[DFT-r2SCAN] intermetallic Y3MgNi8 [No. 160]: abs. cross section per particle volume (small sphere in water, 400–700 nm) = 17 μm²/μm³, abs. cross section per particle volume (small sphere in water, 700–1350 nm) = 4.4 μm²/μm³
[DFT-r2SCAN] intermetallic Zr2Ir3Pt3 [No. 47]: abs. cross section per particle volume (small sphere in water, 400–700 nm) = 7.3 μm²/μm³, abs. cross section per particle volume (small sphere in water, 700–1350 nm) = 4.6 μm²/μm³
[DFT-r2SCAN] intermetallic ScHfNb [No. 129]: abs. cross section per particle volume (small sphere in water, 400–700 nm) = 18 μm²/μm³, abs. cross section per particle volume (small sphere in water, 700–1350 nm) = 4.9 μm²/μm³
[DFT-r2SCAN] intermetallic Mg12Ga6Sn [No. 148]: abs. cross section per particle volume (small sphere in water, 400–700 nm) = 5.9 μm²/μm³, abs. cross section per particle volume (small sphere in water, 700–1350 nm) = 1.7 μm²/μm³
[DFT-r2SCAN] SrCaPt2Ga4 [Amm2]: abs. cross section per particle volume (small sphere in water, 400–700 nm) = 22 μm²/μm³, abs. cross section per particle volume (small sphere in water, 700–1350 nm) = 5.8 μm²/μm³
[DFT-r2SCAN] intermetallic NbCoAl5 [No. 123]: abs. cross section per particle volume (small sphere in water, 400–700 nm) = 15 μm²/μm³, abs. cross section per particle volume (small sphere in water, 700–1350 nm) = 7.8 μm²/μm³
[DFT-r2SCAN] intermetallic V3Mn4Co [No. 123]: abs. cross section per particle volume (small sphere in water, 400–700 nm) = 9.0 μm²/μm³, abs. cross section per particle volume (small sphere in water, 700–1350 nm) = 5.4 μm²/μm³
[DFT-r2SCAN] intermetallic SrSc4Al5 [No. 123]: abs. cross section per particle volume (small sphere in water, 400–700 nm) = 16 μm²/μm³, abs. cross section per particle volume (small sphere in water, 700–1350 nm) = 3.8 μm²/μm³
[DFT-r2SCAN] intermetallic Hf2CuAuGa2 [No. 156]: abs. cross section per particle volume (small sphere in water, 400–700 nm) = 12 μm²/μm³, abs. cross section per particle volume (small sphere in water, 700–1350 nm) = 4.0 μm²/μm³
[DFT-r2SCAN] intermetallic La5Rh3In2 [No. 199]: abs. cross section per particle volume (small sphere in water, 400–700 nm) = 13 μm²/μm³, abs. cross section per particle volume (small sphere in water, 700–1350 nm) = 6.9 μm²/μm³
[DFT-r2SCAN] intermetallic ZrCr2 [No. 63]: abs. cross section per particle volume (small sphere in water, 400–700 nm) = 13 μm²/μm³, abs. cross section per particle volume (small sphere in water, 700–1350 nm) = 4.6 μm²/μm³
[DFT-r2SCAN] NbMo5 [C2/m]: abs. cross section per particle volume (small sphere in water, 400–700 nm) = 9.6 μm²/μm³, abs. cross section per particle volume (small sphere in water, 700–1350 nm) = 3.9 μm²/μm³